DFT results

silver molybdenum oxide (Ag₂MoO₄) (Fd3̄m, cubic), (100) surface plane | DFT-r2SCAN (remark: may be polar) | surface energy σ: 0.84 J m⁻²
Hf5Al3N (P63/mcm) | DFT-r2SCAN | hyperbolic bandwidth: 0.00 eV | chroma in the L*a*b* color space: 7 | L* colour parameter: 78 | redness (a*): 1 | CIELAB yellow-blue coordinate b*: 7 | smallest principal plasma frequency ħω_p: 2.06 eV
Li2ZnSiTe4 (I-42m), carriers: electrons | HSE06 with spin-orbit coupling where it matters, at 300 K | HSE06 electron DOS mass: 0.48 m_e
zirconium copper oxide (Zr₄CuO₂) (Cmcm, orthorhombic) | linear response in r²SCAN | EPC constant λ: 0.51
lanthanum palladium telluride (LaPd₂Te₂) (Pnma, orthorhombic) | r²SCAN, from the optical spectrum | plasma frequency of the conduction electrons: 2.54 eV
Cd₂OTe (I4̄2d, tetragonal) | r²SCAN+rVV10 | phonon mean-free-path at a normalised accumulated thermal conductivity of 0.5 at 300 K (Peierls–Boltzmann equation, r²SCAN): 31.9 nm | r2SCAN BTE 4ph share of heat-carrying phonon scattering at T = 300 K: 19.0 %
gallium niobium oxide (GaNbO₄) (C2/m, monoclinic), temperature: 300 | DFT-HSE06 | phonon thermal conductivity along c at 300 K from Boltzmann transport calculations with the HSE06 hybrid functional: 8.39 W/m·K
δ-TaN (Fm3̄m, cubic) | DFT-r2SCAN | hyperbolic bandwidth: 0.00 eV | chroma in the L*a*b* color space: 2 | L* colour parameter: 96 | redness (a*): 2 | smallest principal plasma frequency ħω_p: 10.99 eV | intermediate principal plasma energy normalized to the largest: 1
Pt-Ag compound PtAg₃ (Pm3̄m, cubic) | DFT-r2SCAN | electrical resistivity due to phonon scattering at 300 K in the direction of highest conductivity, calculated with r²SCAN: 2.63 μΩ cm
calcium indium ruthenium oxide (Ca₂InRuO₆) (C2/m, monoclinic), (110) surface plane | DFT-r2SCAN | surface energy σ: 1.50 J m⁻²
Cd4TeSe3 (Pmm2) | r²SCAN+rVV10 | modulus of rigidity (G): 14 GPa | elastic modulus: 39 GPa
Pt-In compound Pt₂In₃ (P3̄m1, trigonal), (011̄1) surface plane | r²SCAN+rVV10 | work function: 4.28 eV